TaSi2P4 (P63/mmc) was studied in r2SCAN+D4, where its density equals 4.45 g/cm³, its energy above the lowest-energy combination of other phases equals 58 meV per atom and its density of states at the Fermi level equals 0.30 per eV per atom.
Within isotropic Eliashberg theory in r2SCAN, Zr3Nb2MoO (Fd-3m) (spin-orbit: if heavy) is found to have a r2SCAN-based isotropic Migdal–Eliashberg critical temperature corrected for spin-orbit interaction where applicable of 1.2 K.
Within a learned potential, harmonic, on a structure that the potential relaxed and DFT didn't, Si2OS3 (P-4n2) is found to have a wavenumber of the lowest-lying q = 0 optical phonon computed with an ML potential (negative for an unstable mode) of 53 cm-1, a highest Γ-point phonon frequency without LO-TO splitting (machine-learning potential) of 1127 cm-1, a lowest phonon frequency at cell-doubling wavevectors from a machine-learning potential (negative if imaginary) of 27 cm-1, a largest imaginary phonon frequency from a machine-learning potential (given as negative, 0 if none) of 0 cm-1, a phonon ω_max (MLIP) of 1130 cm-1 and a MLIP-predicted mean phonon wavenumber of 376 cm-1.
Cu3Ti2O6 (C2/m) was studied in r2SCAN+U, where its density equals 4.74 g/cm³.